Within r2SCAN+rVV10, the 180° domain wall on (010) in polar orthorhombic (Pca21) ZrO2 (with the tetragonal pattern reversed and the polar layers in register, which is locally Pbca, strained across the polar axis by 0% along a and -1.5% along b) is found to have a mean Zr bond length in the bulk-like region of a domain of 2.154 Å, an average zirconium bond length at the domain wall of 2.152 Å and an average Zr bond length at the saddle point of domain-wall motion of 2.191 Å.